Q: What does PBE give for BaZnSbF in P4/nmm (on the lattice of BaZnAsF)?
A: The VRH shear modulus G is 20.44 GPa, the Young's modulus (Voigt–Reuss–Hill average) is 55.83 GPa, the c11 is 119.8 GPa, the c12 is 56.13 GPa, the c13 is 54.82 GPa and the c33 is 74.46 GPa.